crystal, system, functional, remark, infrared intensity per cell for polarization perpendicular to the surface [km/mol]
α-cristobalite SiO2(101) with 4.9 single silanols per nm², "band of the twist of CH2 bonded to C and O (mixed with the rock of CH3 bonded to C; 3 modes per cell) at the reacting site after the step O-H* + Hf(OEt)4 → O-Hf(OEt)3* + EtOH, 1.6 nm² cell", r2SCAN+rVV10, not checked against measurements; the product may have lower forms, 0.4
"hydroxylated monoclinic HfO2(-111), with 2.3 terminal OH and 2.3 bridging OH per nm²", "band of the Hf-O stretch of OH bonded to two Hf (the lower in wavenumber of 2 such; one mode per cell) at the reacting site after the step O-H* + HfCl4 → O-HfCl3* + HCl, 1.3 nm² cell", rev-vdW-DF2, "not checked against measurements; the product may have lower forms; less sure, as it couples to atoms that were held", 6.0
AlN(101̄0) with 1 ML OH atop surface Al and 1 ML H atop surface N (one per site), "band of the N-H stretch of weakly hydrogen-bonded NH bonded to three Al (one mode per cell) at the reacting site before the step O-H* + HfCl4 → O-HfCl3* + HCl, in-plane cell area of 0.9 nm²", GGA-PBEsol, not checked against measurements, 22
4H-SiC(0001) with each surface Si atom singly terminated by hydrogen, "band of the torsion of CH3 bonded to N (mixed with the skeletal bend at Hf bonded to three N and Si; rock of CH3 bonded to N; 4 modes per cell) at the reacting site after the step Si-H* + Hf(NMe2)4 → Si-Hf(NMe2)3* + HNMe2, in-plane cell area of 1.0 nm²", r2SCAN+rVV10, not checked against measurements; the product may have lower forms, 22
amorphous InGaZnO₄ surface with 6.9 OH groups per nm², "band of the O-H stretch of weakly hydrogen-bonded OH bonded to two Zn (one mode per cell) at the reacting site after the step O-H* + MoO2Cl2 → O-MoO2Cl* + HCl, in-plane cell area of 1.2 nm²", rev-vdW-DF2, "not checked against measurements; one small patch, and a learned potential made the glass; the product may have lower forms", 52
H-covered Si(001)-2×1, "band of the rock of SiH2 bonded to two Si (one mode per cell) at the reacting site before the step H* + H* → H2(g) (with one atom from each of two neighbouring top atoms that aren't dimerised (SiH-H and SiH-H); each site atom also has an outer H), 2.4 nm² cell", rev-vdW-DF2, "not checked against measurements; less sure, as it couples to atoms that were held", 0.0
pristine Ru(0001) slab, "band of the bend of CH bonded to two C and two Ru (mixed with the bend of CH bonded to two C and Ru; the higher in wavenumber of 2 such; one mode per cell) at the reacting site after the step RuCp2 → Ru(C5H5)* + C5H5*, in-plane cell area of 1.0 nm²", GGA-PBEsol, not checked against measurements; the product may have lower forms, 0.1
β-Si3N4(0001) with 6.0 OH and 6.0 NH per nm², "band of the antisymmetric Si-N stretch of NH bonded to two Si (mixed with the Si-O stretch of OH bonded to Si; bend of OH bonded to Si; 11 modes per cell), 1.5 nm² cell", GGA-PBEsol, not checked against measurements, 14
pristine Mo(110) slab, "band of the symmetric Mo-N stretch of NH bonded to C and two Mo (mixed with the skeletal bend at C bonded to two C, Mo and N; one mode per cell) at the reacting site after the step aniline → NHPh* + H* (aniline dissociates at a bond to H), in-plane cell area of 1.1 nm²", r2SCAN+rVV10, not checked against measurements; the product may have lower forms, 0.4
Si₀.₂₅Ge₀.₇₅(001)(2×1) with chemisorbed H on all spectator sites, "band of the antisymmetric Si-B stretch of BH2 bonded to two Si (mixed with the motion of the slab's own bonds; one mode per cell) at the reacting site after the step B2H6(g) → BH3* + BH3(g) (at the two atoms of one dimer (bare Si and bare Si)), in-plane cell area of 2.5 nm²", rev-vdW-DF2, not checked against measurements; the product may have lower forms, 0.0
clean Ge(001)-2×1, "band of the Ge-H stretch of GeH bonded to three Ge (one mode per cell) at the reacting site after the step SiH3CH3(g) → SiH2CH3* + H* (at the two atoms of one dimer (bare Ge and bare Ge)), 2.6 nm² cell", r2SCAN+rVV10, not checked against measurements; the product may have lower forms, 22
"α-Al₂O₃(0001) (hydroxylated, bridging OH: 15.3 nm⁻²)", "band of the bend of OH bonded to two Al (mixed with the bend of OH bonded to two Al and Ru; the lower in wavenumber of 2 such; one mode per cell) at the reacting site after the step O-H* + Ru(EtCp)2 → O-Ru(EtCp)* + EtCpH, in-plane cell area of 1.4 nm²", rev-vdW-DF2, "not checked against measurements; the product may have lower forms; less sure, as it couples to atoms that were held", 4.3